Simulation summary

[RPBE] Ru in No. 225: N(E) within ~0.4 eV of EF = 1.058 states/eV per atom
[WC] Li4NiHg2Sn in No. 160, Co_Ni, 1 in 4: N(E) within ~0.4 eV of EF = 0.394 states/eV per atom, spin polarization around the Fermi energy = -10.46 %, total spin magnetic moment of the cell = 1.022 μ_B, largest local spin magnetic moment μ_spin = 1.007 μ_B
[MS2] HfSnSe4, sheet: N(E) within ~0.4 eV of EF = 0.157 states/eV per atom
[PBE+D3(BJ)] Ba2CuHgS4 in P4/mmm, Ga substituting for Hg, 1 in 4: N(E) within ~0.4 eV of EF = 0.103 states/eV per atom